{"formula": "gas-phase bond cleavage of CHF=CF giving C2HF + F", "case": "parent molecule: 1,2-difluorovinyl radical", "xc": "PBE0-D3(BJ)//ωB97X-D3(BJ)", "remark": "not checked against measurements", "BDE(0 K) [eV]": 2.57}
{"formula": "reaction TiCl4(AsH3)(g) → TiCl3(AsH3)(g) + Cl(g)", "xc": "B2GP-PLYP-D3(BJ)//ωB97X-D3(BJ)", "remark": "not checked against measurements", "BDE(0 K) [eV]": 3.52}
{"formula": "Si(CF3) + CF3 dissociation channel of the isolated Si(CF3)2 molecule", "xc": "CCSD(T)//ωB97X-D3(BJ)", "remark": "not checked against measurements", "BDE(0 K) [eV]": 2.97}
{"formula": "reaction SiHBrI(g) → SiHI(g) + Br(g)", "xc": "ωB97M-V//ωB97X-D3(BJ)", "remark": "not checked against measurements", "BDE(0 K) [eV]": 2.47}
{"formula": "gas-phase dissociation RhCp(NCMe) → Rh(NCMe) + Cp", "case": "NCMe: acetonitrile", "xc": "PBE0-D3(BJ)//ωB97X-D3(BJ)", "remark": "not checked against measurements", "BDE(0 K) [eV]": 3.04}
{"formula": "the gas-phase dissociation SbH2(OMe) → SbH2 + OCH3", "xc": "B2GP-PLYP-D3(BJ)//ωB97X-D3(BJ)", "remark": "not checked against measurements", "BDE(0 K) [eV]": 2.74}
{"formula": "reaction TiCl2I(g) → TiClI(g) + Cl(g)", "xc": "B2GP-PLYP-D3(BJ)//ωB97X-D3(BJ)", "remark": "not checked against measurements", "BDE(0 K) [eV]": 4.44}
{"formula": "C–I bond in gas-phase CI", "xc": "PBE0-D3(BJ)//ωB97X-D3(BJ)", "remark": "not checked against measurements", "BDE(0 K) [eV]": 2.87}